1. OsTi on amorphous HfO2: DFT-r2SCAN (remark: a learned potential made the glass; this method failed a lab check: effective work function on HfO₂) effective metal work function 3.68 eV
2. Ir3Ti on a ZrO2 substrate: DFT-r2SCAN (remark: a learned potential made the glass; this method failed a lab check: effective work function on HfO₂) effective metal work function 4.62 eV
3. Pt3Co on a HfSiO4 substrate: DFT-r2SCAN (remark: a learned potential made the glass; this method failed a lab check: effective work function on HfO₂) effective metal work function 5.32 eV
4. Ba3Co on amorphous SiO2: DFT-r2SCAN (remark: a learned potential made the glass) effective metal work function 2.94 eV, vacuum work function of the separated metal slab 2.29 eV
5. AuSr on a ZrO2 substrate: DFT-r2SCAN (remark: a learned potential made the glass; this method failed a lab check: effective work function on HfO₂) effective metal work function 3.57 eV
6. Mg3Ca on a HfO2 substrate: DFT-r2SCAN (remark: a learned potential made the glass; this method failed a lab check: effective work function on HfO₂) effective metal work function 3.27 eV
7. AuCa on amorphous HfO2: DFT-r2SCAN (remark: a learned potential made the glass; this method failed a lab check: effective work function on HfO₂) effective metal work function 3.30 eV
8. Sc3Au on a HfO2 substrate: DFT-r2SCAN (remark: a learned potential made the glass; this method failed a lab check: effective work function on HfO₂) effective metal work function 3.38 eV
9. MgSc on a HfSiO4 substrate: DFT-r2SCAN (remark: a learned potential made the glass; this method failed a lab check: effective work function on HfO₂) effective metal work function 3.73 eV
10. BeCa on a SiO2 substrate: DFT-r2SCAN (remark: a learned potential made the glass) effective metal work function 3.18 eV, vacuum work function of the separated metal slab 2.76 eV, unrelaxed interfacial separation energy per unit area 2.97 J/m2
11. Re on a HfSiO4 substrate: DFT-r2SCAN (remark: a learned potential made the glass; this method failed a lab check: effective work function on HfO₂) effective metal work function 4.44 eV
12. NiPt on a HfSiO4 substrate: DFT-r2SCAN (remark: a learned potential made the glass; this method failed a lab check: effective work function on HfO₂) effective metal work function 5.18 eV
13. RhTa on an Al2O3 substrate: DFT-r2SCAN (remark: a learned potential made the glass; this method failed a lab check: effective work function on HfO₂) effective metal work function 4.01 eV
14. Ir3Au on a SiO2 substrate: DFT-r2SCAN (remark: a learned potential made the glass) effective metal work function 4.86 eV, vacuum work function of the separated metal slab 5.01 eV, unrelaxed interfacial separation energy per unit area 0.267 J/m2
15. HfPt on a HfO2 substrate: DFT-r2SCAN (remark: a learned potential made the glass; this method failed a lab check: effective work function on HfO₂) effective metal work function 3.59 eV
16. FeMg on a SiO2 substrate: DFT-r2SCAN (remark: a learned potential made the glass) effective metal work function 3.39 eV, vacuum work function of the separated metal slab 3.42 eV, unrelaxed interfacial separation energy per unit area 1.34 J/m2